Calculated properties

PdBr2 (palladous bromide) [Pa-3] by WC => density of electronic states g(E) within roughly 0.4 eV on either side of the Fermi level 0.602 states/eV per atom